DFT results

Nb3Se4 (C2/m) by r2SCAN -> ΔH_f -0.97 eV per atom